DFT results

hybrid DFT (HSE06) gives interstitial H next to a substitutional Li impurity at the Zn site in InGaZnO$_4$ (IGZO) (P2/m, no. 10) (Ga and Zn ordered in rows, charge +1, spin 1/2, about C1 symmetry, nucleus: Ga with 5 O at 1.85 to 2.11 Å, 1.97 Å from the atom with the most spin) (remark: the isotropic part lacks core polarization) a ⁶⁹Ga isotropic hyperfine coupling of -62.4 MHz and a b(⁶⁹Ga) (axial hf term, A∥ = a + 2b) of -1.04 MHz.
DD-PBE0 on HSE06 geometries gives Ga on N's site in wurtzite GaN (P63mc) (charge +1, spin 3/2, about C3v symmetry, nucleus: Ga with 4 N at 1.92 to 1.96 Å, 4.94 Å from the atom with the most spin, mean of 3 alike) (remark: the isotropic part lacks core polarization) a ⁶⁹Ga isotropic hyperfine coupling of 7.92 MHz and a b(⁶⁹Ga) (axial hf term, A∥ = a + 2b) of 1.41 MHz.
PBEsol on HSE06 geometries gives a Ga-site vacancy in beta-gallium(III) oxide (C2/m, no. 12) (charge -1, spin 1, on the Ga site with 4 O at a mean 1.84 Å, about C2h symmetry, nucleus: Ga with 6 O at 1.97 to 2.03 Å, part of the defect, 3.72 Å from the atom with the most spin) (remark: the isotropic part lacks core polarization) a ⁶⁹Ga isotropic hyperfine coupling of -10.7 MHz and a b(⁶⁹Ga) (axial hf term, A∥ = a + 2b) of 0.33 MHz.
PBEsol on HSE06 geometries gives interstitial H next to an As-site vacancy in zinc-blende gallium(III) arsenide (F$\bar{4}$3m, no. 216) (charge -1, spin 1/2, about C1 symmetry, nucleus: Ga with 4 As at 2.45 to 2.46 Å, 4.14 Å from the atom with the most spin) (remark: this charge is never the stable one; the isotropic part lacks core polarization) a ⁶⁹Ga isotropic hyperfine coupling of 108 MHz and a b(⁶⁹Ga) (axial hf term, A∥ = a + 2b) of 6.08 MHz.